First-principles data

| crystal | space group | theory | net spin moment [Bohr magnetons per atom] |
|---|---|---|---|
| MnVSe2 | Fd-3m | r2SCAN | 0.0 |
| Li$_{2}$Ni$_{3}$GeO$_{6}$ | P2/m, #10 | r²SCAN+U | 0.0 |
| RbPtTe | P63/mmc | r2SCAN | 0.0 |
| NaLaHgF$_{6}$ | P3, #143 | r²SCAN+rVV10 | 0.0 |
| BaCu2SiSe4 | Ama2 | HSEsol | 0.0 |
| Cs$_{2}$CrTiCl$_{6}$ | P2/c, #13 | r²SCAN+U | 0.0 |
| BaLaCrTiO$_{6}$ | F-43m, #216 | r²SCAN+U | 0.0 |
| TiAgZn | P6$_{3}$/mmc, #194 | PBEsol | 0.0 |
| K$_{2}$MgSiS$_{4}$ | P2$_{1}$, #4 | r²SCAN+rVV10 | 0.0 |
| Fe$_{5}$O$_{3}$Cl$_{9}$ | Amm2, #38 | r²SCAN+U+rVV10 | 0.0 |
| TiTa$_{8}$Te | P4/nmm, #129 | r²SCAN+rVV10 | 0.0 |
| Ti4BeSi3 | I4/mcm | r2SCAN | 0.0 |